Computed values

ScPdP(101̄0) surface [P6̄2m, hexagonal], 5.7 Å thick layer | r2SCAN+SOC | work function φ 3.25 eV
MgYPd(001) surface [Pnma, orthorhombic], 17.1 Å thick layer | DFT-PBEsol | work function φ 3.15 eV
Ba3MoO6 [P21/c], Rb substituting for Ba (6-fold site), 1 in 12 | hybrid DFT (HSE06) | calculated widest band gap in the vicinity of the Fermi level 1.933 eV | calculated E_gap (HOMO-LUMO) 0.992 eV | net spin magnetic moment per cell 1 μ_B | largest atomic spin magnetic moment 0.411 μ_B
zinc cyanamide [R3̄m, rhombohedral], neutral Zn vacancy, 32-atom supercell, referenced to the pure elements | vdW-DF3-opt2 (remark: doubtful: it includes the strain energy of another functional's geometry) | energy of formation 3.43 eV
BaAgZn₂ [R3̄m, rhombohedral] | DFT (r2SCAN) | density of electronic states g(E) within roughly 0.2 eV on either side of the Fermi level 0.628 states/eV per atom | mean carrier speed at the Fermi energy 5.334 10⁵ m/s
BaI₄(100) surface [P1̄, triclinic], 23.0 Å thick layer | DFT (r2SCAN) | surface formation energy 0.15 J/m2
Y5AsSb4 [I4/mmm], (001) surface, 15.1 Å film | DFT (LDA) | calculated band gap 0.00 eV
Sr₃Tl₆As₄P₂ [P1̄, triclinic] | DFT (r2SCAN) | formation enthalpy -0.51 eV per atom